Calculated properties

r2SCAN+U predicts that the magnesium iron oxide Mg3Fe3O8 (space group R-3m) has a real part of the dielectric function at 633 nm of 3.4 and an imaginary part of the dielectric constant at a wavelength of 633 nm of 1.4.

r2SCAN predicts that GaNi7As2Te2 (space group I4/mmm) has an atomic volume of 15 Å³ per atom.

r2SCAN+rVV10 gives the indium tin iodide InSn3I8 (space group R-3m) an In 5s orbital occupancy per atom of 1.5, an In 5s-band center vs. EF (occupied states) of -4.37 eV, an In 5p orbital occupancy per atom of 1.4, a Sn 5s orbital occupancy per atom of 2.0, a Sn 5s-band center vs. EF (occupied states) of -6.19 eV and a Sn 5p orbital occupancy per atom of 1.7.

r2SCAN+rVV10 gives the rubidium barium lead antimonide Rb2BaPbSb2 (space group Pmc21) a Rb 4p orbital occupancy per atom of 6.0, a rubidium 4p band centre (filled states only, valence band top at zero) of -12.60 eV, a Ba 5p orbital occupancy per atom of 6.0, a barium 5p band centre (filled states only, valence band top at zero) of -13.66 eV, a Pb 6s orbital occupancy per atom of 1.8 and a lead 6s band centre (filled states only, valence band top at zero) of -8.42 eV.

r2SCAN gives HfTiZnAl intermetallic (space group P4mm) a Hf 5d orbital occupancy per atom of 3.4, a Hf 5d-band center vs. EF (occupied states) of -1.97 eV, a Ti 3d orbital occupancy per atom of 3.0, a Ti 3d-band center vs. EF (occupied states) of -1.59 eV, a Zn 3d orbital occupancy per atom of 9.9 and a Zn 3d-band center vs. EF (occupied states) of -7.31 eV.

r2SCAN predicts that the lanthanum ruthenium germanide La5RuGe2 (space group Pbam) has a bulk resistivity times mean free path along the axis where the product is largest of 33.0 ×10⁻¹⁶ Ω m².

r2SCAN gives Pd3Au2In2 intermetallic (space group R-3m) a reflectivity (450 nm) of 42 %, a reflectivity (550 nm) of 55 %, a reflectivity (633 nm) of 63 % and a reflectivity (650 nm) of 65 %.

r2SCAN with spin–orbit coupling predicts that GeTa2O6 (space group Cc) has a valence-band spin splitting Δv of 4 meV and a magnitude of the conduction-band spin splitting of 54 meV.

r2SCAN predicts that La4Ni2Pd5 intermetallic (space group P2/m) has a K0 of 87 GPa.

r2SCAN+rVV10 gives the strontium silver aluminum selenide SrAg2AlSe4 (space group I222) an elastic modulus c11 of 106 GPa, an elastic modulus c12 of 48.5 GPa, an elastic modulus c13 of 35.6 GPa, an elastic modulus c22 of 84.1 GPa, an elastic modulus c23 of 33.1 GPa and an elastic modulus c33 of 62.4 GPa.

r2SCAN gives the silver oxide Ag3O (space group P21/m) a volume-normalized absorption cross section of a small nanosphere in water (400–700 nm) of 18 μm²/μm³ and a volume-normalized absorption cross section of a small nanosphere in water (700–1350 nm) of 9.8 μm²/μm³.

r2SCAN gives Cu2PtGa intermetallic (space group P4/mmm) a CIELAB lightness L* of 79, a CIELAB a* (+ red, − green) of 4, a b* value of 3 and a C* (CIELAB color) of 5.